According to DFT (r2SCAN), Ba2Sr(BO3)2 (space group #12) has a net magnetic moment of 0.0 μB/atom.

According to r2SCAN+rVV10, CuAlTeSe (space group #9) has a net magnetic moment of 0.0 μB/atom.

According to DFT (r2SCAN), MnNb2O6 (space group Pbcn) has a calculated band gap of 2.1 eV.

At the DFT (r2SCAN) level, Ca2TiO4 (space group I4/mmm) shows a formation energy of -2.7 eV/atom.